DFT results

## pyrite platinum diphosphide
r2SCAN results
incompressibility: 192 GPa

## OsSbSe (No. 14)
r2SCAN+rVV10 results
incompressibility: 138 GPa

## CdAl3Sb3Se (R3m)
r2SCAN results
incompressibility: 52 GPa

## GaLa2Ni2 (No. 71)
r2SCAN results
incompressibility: 79 GPa

## AsAu2Ge3In (No. 51)
r2SCAN results
incompressibility: 75 GPa

## wurtzite manganous oxide
r2SCAN+U results
incompressibility: 118 GPa
measured: MnO (rocksalt (B1), Fm-3m): bulk modulus = 144 GPa (Murnaghan fit, K' = 3.3, static compression)

## Ge6La5Th3 (No. 1)
r2SCAN results
incompressibility: 63 GPa

## I6Li2Th (No. 162)
r2SCAN+rVV10 results
incompressibility: 21 GPa

## SiZr3 (No. 86)
r2SCAN results
incompressibility: 117 GPa

## Rh2Se3 (No. 148)
r2SCAN+rVV10 results
incompressibility: 75 GPa

## Cs8(N3)7(OH) (Pmm2)
r2SCAN results
incompressibility: 16 GPa

## Cs2O10Ti3Y2 (No. 15)
r2SCAN+U+rVV10 results
incompressibility: 78 GPa

## Sr3Ag5S6 (P31m)
r2SCAN results
incompressibility: 54 GPa

## Ba4C7 (No. 19)
r2SCAN+rVV10 results
incompressibility: 45 GPa

## SnH6C2P2O6 (No. 148)
r2SCAN+rVV10 results
incompressibility: 15 GPa

## AlIrI2Br4 (P-1)
r2SCAN+rVV10 results
incompressibility: 11 GPa

## Ca2Mn2N3 (C2/m)
r2SCAN results
incompressibility: 108 GPa

## Al2BiPd2Rh (No. 129)
PBEsol results
incompressibility: 104 GPa

## Cd2O5S (No. 15)
r2SCAN results
incompressibility: 74 GPa

## CsTa8Te12 (No. 2)
r2SCAN+rVV10 results
incompressibility: 32 GPa

## Cs3Ga2AlTe6 (I4/mcm)
r2SCAN+rVV10 results
incompressibility: 21 GPa

## AcAs2Li3 (No. 164)
r2SCAN results
incompressibility: 51 GPa

## B3ReTi (No. 63)
PBEsol results
incompressibility: 314 GPa

## O6Ra2TaZr (No. 194)
r2SCAN results
incompressibility: 151 GPa